DFT results

Q: What does LDA give for Br6Li2PTl (R-3)?
A: The volume is 27 A^3/atom.

Q: What does LDA give for Li4SrSb2 (lithium strontium antimonide) (R-3m)?
A: The harmonic mean of the directional hole effective masses is 0.284 m_e.

Task: estimate the r2SCAN result for the Y-Sc-Ni-Al compound YScNi2Al4 (Amm2).
Answer: volume 17 A^3/atom

Q: What does MACE-MPA-0 (machine-learned potential) give for Cl5F3Pd2 (Cm)?
A: The lowest optical phonon frequency at Γ (imaginary shown as negative) is 35.37 1/cm.

Q: What does r2SCAN give for ScInAl2N4 (P-4m2) (+2.4% biaxial strain in the (100) plane, other dimensions held)?
A: The mean nearest-neighbour distance is 2.001 Å, the shortest N–X distance (X in the first shell) is 1.938 Å and the d_max from N to its first coordination shell is 2.180 Å.

Task: estimate the r2SCAN result for BaSrAg2P2 (barium strontium silver phosphide) (P-3m1) (-2.4% biaxial strain in the (0001) plane).
Answer: lowest optical phonon frequency at Γ (imaginary shown as negative) 77.94 1/cm

Task: estimate the HSE06 result for TaNb3CN3 (P4mm).
Answer: calculated bandgap energy 0.0 eV

Task: estimate the r2SCAN result for La6As2PSb3 (C2/m).
Answer: volume 32 A^3/atom

Q: What does PBEsol give for the Ag-In-Sn compound Ag10InSn (C2/m) (-1.5% biaxial strain in the (001) plane) (remark: without LO-TO splitting)?
A: The highest Γ-point phonon frequency is 171 1/cm.

Task: estimate the PET-OMat-S (machine-learned potential) result for La2CuNiSb2 (P-6m2).
Answer: c44 45.81 GPa, Voigt-Reuss-Hill Poisson ratio ν_VRH 0.288, isotropic aggregate VP 4.145 km/s, aggregate shear-wave velocity VS 2.262 km/s and Debye temperature from elastic wave velocities 259.2 K

Task: estimate the AM05 result for the Y-Au-Zn compound Y3Au2Zn (P4/mmm).
Answer: density of states within about 0.4 eV of the Fermi energy 0.739 states/eV per atom

Q: What does BEEF-vdW give for NbSnS2Se2 (P-6m2)?
A: The lowest optical phonon frequency at Γ (imaginary shown as negative) is -30.16 1/cm.

Task: estimate the HSE06 result for the Sc-Mo-Al compound Sc2MoAl3 (R-3m).
Answer: calculated bandgap energy 0.0 eV

Q: What does MACE-MPA-0 (machine-learned potential) give for TiHf2Nb3C3 (titanium hafnium niobium carbide) (R3) (remark: without LO-TO splitting)?
A: The highest Γ-point phonon frequency is 562 1/cm.

Task: estimate the HSE06 result for the Mo-Pd compound MoPd4 (R-3m) (+1.5% biaxial strain in the (0001) plane).
Answer: calculated bandgap energy 0.0 eV

Task: estimate the PBEsol result for the Nb-V-Cu-Au compound Nb4V2Cu3Au (Amm2) (remark: doubtful: it relaxed to a cell whose proportions differ from the given one's by over 8%).
Answer: density of states within about 0.4 eV of the Fermi energy 0.685 states/eV per atom, G_Hill 57.17 GPa, Young's modulus (Voigt–Reuss–Hill average) 155.7 GPa, ΔE_mix vs. I4/mmm Nb2VAu2 and I4/mmm Nb2VCu2 -1.656 meV atom⁻¹, Voigt-Reuss-Hill Poisson ratio ν_VRH 0.362 and isotropic aggregate VP 5.240 km/s

Q: What does PBEsol give for Nb2IrCo5 (Amm2)?
A: The density of states within about 0.2 eV of the Fermi energy is 0.875 states/eV per atom, the G_Hill is 136.9 GPa, the Young's modulus (Voigt–Reuss–Hill average) is 352.4 GPa, the Voigt-Reuss-Hill Poisson ratio ν_VRH is 0.286, the isotropic aggregate VP is 6.312 km/s and the aggregate shear-wave velocity VS is 3.453 km/s.

Q: What does LDA give for ordered Mg0.2Cd0.8Te (I-4m2)?
A: The volume is 33 A^3/atom.

Task: estimate the LDA+SOC result for S4Te2Zr3 (P-3m1) (at 3 GPa).
Answer: density of states within about 0.2 eV of the Fermi energy 0.275 states/eV per atom

Task: estimate the HSE06 result for AgCd2GaTe4 (silver cadmium gallium telluride) (I-42m) (+1% biaxial strain in the (001) plane).
Answer: calculated Eg^dir 1.299 eV, energy relative to the unstrained structure 0.906 meV atom⁻¹ and ⟨σ∥⟩ (tension positive) 0.433 GPa

Q: What does r2SCAN0 give for AsCl3FRb (P1) (-4.5% biaxial strain in the (001) plane)?
A: The calculated Eg^dir is 5.830 eV.

Q: What does HISS give for PdPtSb2 (palladium platinum antimonide) (P-3m1)?
A: The calculated bandgap energy is 0.0 eV.

Task: estimate the AM05 result for L12 AuPd3.
Answer: volume 15 A^3/atom

Q: What does HSE12s give for CaIrP (calcium iridium phosphide) (P-6m2)?
A: The density of states within about 0.2 eV of the Fermi energy is 0.522 states/eV per atom and the mean Fermi speed is 5.942 10⁵ m/s.